formula  case  theory  remark  result
In(101)/BP(110) interface  -  r2SCAN+rVV10  this method failed its lab check  work of separation 1.35 J/m²; work of adhesion (at most twice the metal's surface energy) 1.03 J/m²; contact angle 0 degrees
Sm0.6Y0.4O1.5/GaN gate stack  -  r2SCAN with hybrid band edges  a learned potential made the glass; 4f levels left out  hole barrier 0.837 eV
Rh(111) on Ga2O3(0001) (corundum structure)  -  r2SCAN+rVV10 with HSE06 band edges  -  electron barrier 1.87 eV
B impurity on the Si site at the interface between C54-phase TiSi2(010) and Si(001)  1.35×10¹⁴/cm²  r2SCAN  another sort of site lies lower; an idealized interface; this method failed its lab check  shift of the electron barrier (doped less clean) 0.21 eV
YSi on InAlAs2(110)  -  r2SCAN  -  interface energy 0.04 J/m²
tetragonal AlInP2(112) [zincblende (110)]/tetragonal CdSnP2(110) heterojunction, fit 3  -  r2SCAN+rVV10  not checked against measurements  valence offset (film less substrate) -0.35 eV; conduction offset (film less substrate) 0.62 eV
tetragonal AlInAs2(100) [zincblende (110)]/cubic CdSe(110) heterojunction  -  r2SCAN+rVV10 with HSE06 band edges  not checked against measurements  valence offset (film less substrate) 0.76 eV; conduction offset (film less substrate) 0.76 eV
P-4m2 AlGaAs2(112) [zincblende (110)] on P-4m2 InGaAs2(112) [zincblende (110)], fit 2  -  r2SCAN+rVV10  not checked against measurements  valence offset (film less substrate) -0.39 eV; conduction offset (film less substrate) 0.75 eV
Cd(0001)/tetragonal zirconia-structured ZrO2(001) interface  -  r2SCAN+rVV10 with HSE06 band edges  -  electron barrier 0.74 eV
ZnO/Mg0.0625Cd0.0625Zn0.875O (substrate: ZnO(0001))  -  HSE06 + spin-orbit coupling  -  electron barrier from the first layer into the second -0.053 eV; calculated first layer's gap 2.472 eV; calculated second layer's gap 2.428 eV
Pmn21 Ag3PS4(100) on P-3m1 Li2CeN2(0001)  -  r2SCAN+rVV10  -  work of separation 0.76 J/m²; shortest distance across 2.13 Å; interface dipole 1.65 eV
tetragonal TiH2(101)/trigonal SnSe2(0001) interface  -  r2SCAN+rVV10  this method failed a lab check: work of separation  work of separation 1.30 J/m²
bcc Cr(100)/hexagonal NbN(10-10) interface  -  r2SCAN+rVV10  -  work of separation 3.25 J/m²; shortest distance across 2.06 Å; contact potential -1.83 eV
monoclinic MoTe2(001)/trigonal IrGe4(0001) interface  -  r2SCAN+rVV10  -  work of separation 0.98 J/m²; shortest distance across 2.62 Å; contact potential 0.19 eV
WB2 on an InGaAs2(001) substrate  -  r2SCAN with HSE06 band edges  this method failed its lab check  electron barrier -0.31 eV; hole barrier 0.83 eV
face-centered cubic Au(100)/orthorhombic CoAsS(010) interface  -  r2SCAN+rVV10  this method failed a lab check: work of separation  work of separation 1.36 J/m²